Crystal, Case, Functional, εzz (z normal to the (001) plane) [%]
chalcopyrite AgGaSe2, "(001) biaxial strain, ε = -1.2%", PBEsol, 1.743